Computed values

| formula | space group | functional | cell volume per atom [Å^3/atom] |
|---|---|---|---|
| CoRh | Pmmn | DFT-PBEsol | 12.2 |